Crystal; System; Method; Remark; Harmonic wavenumber (intensity-weighted mean) [cm-1]
bare Ru(0001) surface; band of the antisymmetric Ru-N stretch of N bonded to C and three Ru (2 modes per cell) at the reacting site after the step NMe2* → NMe* + CH3* (earlier: NMe2 is adsorbed alone), 1.0 nm² cell; PBEsol; "such values missed their lab check in r2SCAN+rVV10; the product may have lower forms"; 473